DFT results

r²SCAN+rVV10 predicts that HgZn2Se3 (space group Imm2) has a magnetic moment of 0.0 μB/atom.

GGA-PBEsol gives orthorhombic KBa4O5 (space group Immm, #71) (remark: the magnetic order is undecided) a magnetic moment of 0.1 μB/atom.

HSE predicts that monoclinic Ba7W4O19 (space group C2/m, #12) has a magnetic moment of 0.0 μB/atom.

r²SCAN gives tetragonal AgZn2GaS4 (space group I-42m, #121) a magnetic moment of 0.0 μB/atom.

HSE gives monoclinic SmIO5 (space group C2/c, #15) (remark: 4f moments left out) a magnetic moment of 0.0 μB/atom.

r²SCAN+rVV10 gives hexagonal In2Bi (space group P63/mmc, #194) a magnetic moment of 0.0 μB/atom.

r²SCAN+rVV10 predicts that WC-type ZrSe (space group P-6m2, #187) has a magnetic moment of 0.0 μB/atom.

HSE predicts that monoclinic Bi4MgO9 (space group P2/c, #13) has a magnetic moment of 0.0 μB/atom.

B3LYP predicts that tetragonal Zn2GeS4 (space group I-42m, #121) has a magnetic moment of 0.0 μB/atom.

r²SCAN gives monoclinic Ca2Si3O8 (space group C2/m, #12) a magnetic moment of 0.0 μB/atom.

r²SCAN gives tetragonal Pr3Nb2N6 (space group I4/mmm, #139) (remark: 4f moments left out) a magnetic moment of 0.0 μB/atom.

r²SCAN gives SrGe2 (space group I41/amd) a magnetic moment of 0.0 μB/atom.